First-principles data

r²SCAN run on monoclinic bismuth titanium oxide Bi2TiO5 (P21), spin polarization neglected finished: formation energy from the elements = -2.02 eV per atom
r²SCAN run on orthorhombic Ba-Y-Ni compound BaYNi (Cmcm) finished: cell volume per atom = 32.3 Å3/atom
r²SCAN run on antiperovskite MgCo3C (Pm-3m) finished: maximum on-site magnetic moment = 1.24 Bohr magnetons, magnetic polarization J = 0.00 T, modulus of the electron spin polarization P(EF) = 0.00 %, energy of the lowest non-ferromagnetic order relative to the ferromagnetic state = -34 meV per magnetic atom
r2SCAN+rVV10 run on monoclinic InSb2S4I (C2/m) finished: shear elastic modulus = 21 GPa, elastic modulus (E) = 51 GPa
r²SCAN run on tetragonal copper aluminum fluoride Cu16Al32F (I-42m), spin polarization neglected finished: cell volume per atom = 14.3 Å3/atom
r²SCAN run on triclinic Al24WB7N32 (P1) (remark: the magnetic order is undecided) finished: net spin moment = 0.02 Bohr magnetons per atom
PBEsol run on cubic titanium cadmium oxide Ti3Cd3O (100) (Fd-3m) (remark: perhaps lowered by a distortion) finished: E_surf = 1.05 J m-2
r²SCAN run on monoclinic gadolinium tantalum niobium oxide Gd12Ta3NbO28 (C2/m) finished: ρ_calc = 8.29 g/cc, energy relative to the most stable decomposition products = 15 meV per atom, cohesive energy = 7.19 eV per atom